DFT results

gaseous Y(MeCp)2⁺, singlet, cation of: bis(methylcyclopentadienyl)yttrium by ωB97X-D3(BJ) => ZPVE 6.130 eV
gaseous Ga(Me-amd)⁻, doublet, rearranged, anion of: (N,N'-dimethylacetamidinato)gallium by ωB97X-D3(BJ) (remark: the ion is at best metastable) => ZPVE 3.557 eV
gaseous Al(SiH3)Cl⁺, singlet, cation of: chloro(silyl)aluminium by ωB97X-D3(BJ) => ZPVE 0.729 eV, lowest vibrational frequency in the harmonic approximation 99 cm^-1, highest normal-mode frequency (harmonic) 2320 cm^-1
gaseous Zr(CH2tBu)Cl3, name: trichloro(neopentyl)zirconium by ωB97X-D3(BJ) => ZPVE 4.156 eV